Calculated properties

At the SevenNet-0 (machine-learned potential) level, InLi7O4 [C2/m] shows a ΔHf of -1.43 eV/atom. According to r2SCAN, rhombohedral NiBi₂HfO₆ [R3, No. 146] (remark: doubtful: it includes the strain energy of another functional's geometry) has a ΔHf of -2.03 eV/atom. According to MACE-MPA-0 (machine-learned potential), monoclinic Mo₃Mn₃Sn₂ [Pm, No. 6] has a ΔHf of 0.11 eV/atom. According to MACE-MPA-0 (machine-learned potential), orthorhombic IrRuSi₂ [Pmn2₁, No. 31] has a ΔHf of -0.68 eV/atom. According to revTPSS, tetragonal Ca₂TiNbO₆ [P4/mmm, No. 123] (remark: doubtful: it includes the strain energy of another functional's geometry) has a ΔHf of -2.87 eV/atom. At the PBE level, trigonal Mg₄As₂O₉ [P3̄, No. 147] (P-3 order with 67% unlike pairs) shows a ΔHf of -1.98 eV/atom. At the SevenNet-0 (machine-learned potential) level, trigonal TiSi₃C₄ [P3m1, No. 156] shows a ΔHf of -0.27 eV/atom. According to PET-OMat-S (machine-learned potential), trigonal YbMn₂Sb₂ [P3̄m1, No. 164] has a ΔHf of -0.21 eV/atom. According to MACE-MPA-0 (machine-learned potential), tetragonal PbTi₂SiO₆ [P4mm, No. 99] has a ΔHf of -2.42 eV/atom. According to PBEsol, rhombohedral Cu₂HfWO₆ [R3̄, No. 148] has a ΔHf of -1.94 eV/atom. At the PBE level, tetragonal Sr₂TiVO₆ [P4/mmm, No. 123] (remark: doubtful: it includes the strain energy of another functional's geometry) shows a ΔHf of -2.93 eV/atom. At the SevenNet-0 (machine-learned potential) level, orthorhombic Cu₃Al [Pmmm, No. 47] shows a ΔHf of -0.16 eV/atom. In experiments on Cu3Al (phase not stated), the formation enthalpy is -16.8 kcal/mol (298 K). According to PBE, orthorhombic SrLuCuS₃ [Cmcm, No. 63] has a ΔHf of -1.66 eV/atom. At the PET-OMAD-S (machine-learned potential) level, InGaAsSb [Pmm2] shows a ΔHf of -0.14 eV/atom. At the LDA level, monoclinic ordered In₀.₅Ga₀.₂₅Al₀.₂₅N [Pm, No. 6] (remark: doubtful: it includes the strain energy of another functional's geometry) shows a ΔHf of -0.65 eV/atom. According to PET-OMat-S (machine-learned potential), trigonal ordered Cd₀.₈₇₅Mg₀.₁₂₅Se [P3m1, No. 156] has a ΔHf of -0.70 eV/atom. At the PBE level, tetragonal Sr₂TiSnO₆ [P4/mmm, No. 123] (remark: doubtful: it includes the strain energy of another functional's geometry) shows a ΔHf of -2.58 eV/atom. At the PBE level, Sn3C2Ge [P3m1] shows a ΔHf of 0.74 eV/atom. At the PBE level, orthorhombic Ba₂ScTaO₆ [Pmm2, No. 25] (remark: doubtful: it includes the strain energy of another functional's geometry) shows a ΔHf of -3.16 eV/atom. According to r2SCAN, rhombohedral Ru₂CoNiSi₈ [R3m, No. 160] (remark: doubtful: it includes the strain energy of another functional's geometry) has a ΔHf of -0.34 eV/atom. According to SevenNet-l3i5 (machine-learned potential), orthorhombic Fe₂PtPd [Pmmm, No. 47] (remark: doubtful: it relaxed to a cell whose proportions differ from the given one's by over 8%) has a ΔHf of -0.18 eV/atom. At the LDA level, trigonal CaZnSSe [P3m1, No. 156] shows a ΔHf of -1.23 eV/atom. According to r²SCAN+D3(BJ), 4H-SiC [P6₃mc, No. 186] (started as P63mc (form 1)) has a ΔHf of -0.38 eV/atom. As measured, SiC (P63mc) has a formation enthalpy of -66.6 kJ/mol (4H). At the r2SCAN level, Cr2CN [P4/mmm] (remark: not the ground state; doubtful) shows a ΔHf of -0.32 eV/atom. At the LDA level, Al2TaNbSe8 [C2/m] shows a ΔHf of -0.67 eV/atom. At the PBEsol level, SnPb3Ge4 [P3m1] (remark: doubtful: it includes the strain energy of another functional's geometry) shows a ΔHf of 0.26 eV/atom. According to r2SCAN, tetragonal LaMnAg₂ [P4/mmm, No. 123] (remark: doubtful: it includes the strain energy of another functional's geometry) has a ΔHf of -0.06 eV/atom. At the PBEsol level, rhombohedral Li₂BiSbO₆ [R3, No. 146] shows a ΔHf of -1.53 eV/atom. At the PET-OMat-S (machine-learned potential) level, NaCl-type HgS (remark: doubtful: it includes the strain energy of another functional's geometry) shows a ΔHf of 0.05 eV/atom. As measured, HgS (α (cinnabar), P3121) has a formation enthalpy of -58.2 kJ/mol (298 K). According to PET-OMat-S (machine-learned potential), orthorhombic ZrRuSi₂ [Pmn2₁, No. 31] has a ΔHf of -0.69 eV/atom. At the PET-OMat-S+D3(BJ) (machine-learned potential) level, wurtzite BP shows a ΔHf of -0.45 eV/atom. When BP (cubic, F-43m) is measured, the formation enthalpy is -29 kcal/mol (295 K, from violet phosphorus). According to LDA, trigonal AlMoN₂ [P3̄m1, No. 164] has a ΔHf of -1.30 eV/atom.